DFT results

Q: What does transition-state theory on optB88-vdW//r2SCAN+rVV10 (no better than guessing on published processes) give for the initial uptake of tricarbonyl(trimethylenemethane)ruthenium after the inhibitor butanethiol (100 Pa; a full layer wherever it stays) on disordered RuO2 layer on Ru(0001), with 3.8 OH per nm² (a model of ruthenium's native oxide) versus amorphous SiO2 with 4.1 OH per nm² (precursor at 10 Pa) (remark: r2SCAN+rVV10 missed its lab check on sticking probabilities; first steps on ideal surfaces, not a film's selectivity; one patch of a glass that a learned potential made; the reference surface relaxed to a lower form; the slab has a lower form; this approach missed its lab check on selectivity; uptake on oxidised Ru may be too low)?
A: The log10 of the uptake rate on oxidised Ru over that on SiO2 (150 °C) is -13.6.